With GGA-PBEsol, we obtain for a single ruthenium adatom on W(110) whose surface layer is a quarter Ga (remark: the same calculation in r2SCAN+rVV10 missed its lab check on metal adatoms; the added element's arrangement is assumed) an E_ads (vs. isolated atom, negative = bound) of -7.062 eV.

Calculations on one adsorbed Zr atom on an Co(0001) substrate with r2SCAN+rVV10 (remark: this method missed its lab check on metal adatoms) yield an E_ads (vs. isolated atom, negative = bound) of -6.072 eV.

With RPBE, we obtain for a single Rh atom adsorbed on Mo(110) precovered with a (2×1) half monolayer of O in threefold hollows (remark: the same calculation in r2SCAN+rVV10 missed its lab check on metal adatoms; the adatom is metastable, as it's lower once it enters or rearranges the surface) an E_ads (vs. isolated atom, negative = bound) of -4.128 eV.

With RPBE, we obtain for a single ruthenium adatom on Cu(111) whose surface layer is a quarter Zr (remark: the same calculation in r2SCAN+rVV10 missed its lab check on metal adatoms; the adatom is metastable, as it's lower once it enters or rearranges the surface; the added element's arrangement is assumed) an E_ads (vs. isolated atom, negative = bound) of -4.672 eV.

Calculations on a single Pt adatom on two layers of pseudomorphic Pt on Ru(0001) with GGA-PBEsol (remark: the same calculation in r2SCAN+rVV10 missed its lab check on metal adatoms; the added element's arrangement is assumed) yield an E_ads (vs. isolated atom, negative = bound) of -4.812 eV.

Calculations on an isolated W adatom on Cl-covered Si(111) (Cl bound 1:1 to the top-layer Si atoms) with HSE06+D3(BJ)//r2SCAN+rVV10 (remark: the same calculation in r2SCAN+rVV10 missed its lab check on metal adatoms) yield an E_ads (vs. isolated atom, negative = bound) of -4.223 eV.

Calculations on one adsorbed Pt atom on an Ta(110) substrate with RPBE (remark: the same calculation in r2SCAN+rVV10 missed its lab check on metal adatoms) yield an E_ads (vs. isolated atom, negative = bound) of -6.546 eV.

Calculations on a single Cu adatom on two layers of pseudomorphic Ir on Rh(111) with RPBE (remark: the same calculation in r2SCAN+rVV10 missed its lab check on metal adatoms; the added element's arrangement is assumed) yield an E_ads (vs. isolated atom, negative = bound) of -2.824 eV.

With rev-vdW-DF2, we obtain for a single Pd adatom supported on a MoS2 monolayer sheet (remark: the same calculation in r2SCAN+rVV10 missed its lab check on metal adatoms) an E_ads (vs. isolated atom, negative = bound) of -2.337 eV.

With RPBE, we obtain for a single H adatom on uncoated TiN(100) (remark: not checked against measurements; the program warned about an electronic state) an E_ads (vs. isolated atom, negative = bound) of -1.966 eV.

Calculations on one adsorbed Co atom on an Ir(111) substrate with r2SCAN+rVV10 (remark: this method missed its lab check on metal adatoms) yield an E_ads (vs. isolated atom, negative = bound) of -4.080 eV.